Simulation summary

Calculations on LiEu2(CN2)Br3 (Fd-3m) with r²SCAN yield an EFG asymmetry (C) of 0.00, a principal component of the electric field gradient at the nitrogen site of 1.16 ×10²¹ V/m², an EFG asymmetry (N) of 0.00, a magnitude of the N quadrupole coupling constant of 0.571 MHz, a N NQR frequency ν_NQR (highest line) of 0.429 MHz and a principal component of the electric field gradient at the bromine site of -3.12 ×10²¹ V/m².
With r2SCAN+U, we obtain for Tl2MgCoF6 (Fm-3m) an EFG asymmetry (Co) of 0.00, a magnitude of the Co quadrupole coupling constant of 90.6 MHz, a Co NQR frequency ν_NQR (highest line) of 19.4 MHz, a principal component of the electric field gradient at the fluorine site of 6.69 ×10²¹ V/m² and an EFG asymmetry (F) of 0.10.